{"formula": "SbGaPAs", "sg": "Pmm2", "xc": "GGA-PBEsol", "density of states N(E) averaged over approximately E_F ± 0.2 eV [states/eV per atom]": 0.467, "average v_F [10⁵ m/s]": 5.524}
{"formula": "GaAl3Sb4", "sg": "R3m", "case": "+1.5% equibiaxial strain in (0001), other strain components zero", "xc": "GGA-PBE", "average distance from each atom to its closest neighbor [Å]": 2.712, "shortest bond length from Ga to its first coordination sphere [Å]": 2.708, "maximum first-shell bond length around gallium [Å]": 2.729}
{"formula": "KScAg4O4", "sg": "I-4m2", "case": "at 10 GPa", "xc": "GGA-PBEsol", "average volume per atom [Å³/atom]": 13.5}
{"formula": "HfTiS4", "sg": "I-4m2", "xc": "HSEsol", "theoretical band gap [eV]": 0.44}